{"formula": "CZTS", "sg": "P-42c", "xc": "GW (G0W0 from r²SCAN)", "calculated smallest direct gap [eV]": 1.17, "calculated Eg^SOC [eV]": 1.16, "calculated direct gap Eg,dir with spin-orbit coupling included [eV]": 1.16}
{"formula": "Pb4V2O4(Se2O5)(SeO3)4", "sg": "Fdd2", "case": "on the r2SCAN structure", "xc": "G0W0 from r²SCAN, plus r²SCAN's shift by spin-orbit coupling", "calculated smallest direct gap [eV]": 4.13}
{"formula": "CuMg2InSe4", "sg": "Cm", "xc": "GW (G0W0 from HSE06)", "calculated smallest direct gap [eV]": 1.49, "calculated Eg^SOC [eV]": 1.48, "calculated direct gap Eg,dir with spin-orbit coupling included [eV]": 1.48}
{"formula": "LiCu3TiS4", "sg": "P-43m", "case": "on the r2SCAN structure", "xc": "G0W0 from r²SCAN", "calculated smallest direct gap [eV]": 3.06}
{"formula": "Ra2EuBiO6", "sg": "C2/m", "xc": "HSE06", "calculated smallest direct gap [eV]": 3.47}
{"formula": "CuGaOS", "sg": "P21/c", "xc": "GW (G0W0 from r²SCAN)", "calculated smallest direct gap [eV]": 1.50, "calculated Eg^SOC [eV]": 1.49, "calculated direct gap Eg,dir with spin-orbit coupling included [eV]": 1.49}
{"formula": "Ca4TaN4", "sg": "P-1", "xc": "HSE06", "calculated smallest direct gap [eV]": 0.97, "calculated Eg^SOC [eV]": 0.96}
{"formula": "Sr7Y6F31", "sg": "R3", "xc": "HSE06", "calculated smallest direct gap [eV]": 1.72}
{"formula": "half-Heusler titanium nickel tin", "sg": "F-43m", "xc": "GW (G0W0 from r²SCAN)", "calculated smallest direct gap [eV]": 1.41, "calculated Eg^SOC [eV]": 0.61, "calculated direct gap Eg,dir with spin-orbit coupling included [eV]": 1.39}
{"formula": "CeCoH5", "sg": "Cmcm", "xc": "HSE06", "calculated smallest direct gap [eV]": 1.38}
{"formula": "Hf2NiRuSb2", "sg": "I-42d", "xc": "GW (G0W0 from r²SCAN)", "calculated smallest direct gap [eV]": 1.03, "calculated Eg^SOC [eV]": 0.74, "calculated direct gap Eg,dir with spin-orbit coupling included [eV]": 1.03}
{"formula": "ThCr2Si2-type RbCo2Se2", "sg": "I4/mmm", "xc": "HSE06", "calculated smallest direct gap [eV]": 1.30}
{"formula": "CuIn5Se4S4", "sg": "P-42m", "xc": "GW (G0W0 from r²SCAN)", "calculated smallest direct gap [eV]": 1.29, "calculated Eg^SOC [eV]": 1.28, "calculated direct gap Eg,dir with spin-orbit coupling included [eV]": 1.28, "experimental value": "CuIn5Se4S4 (phase not stated): band gap = 1.3 eV (film, spray-pyrolysed)"}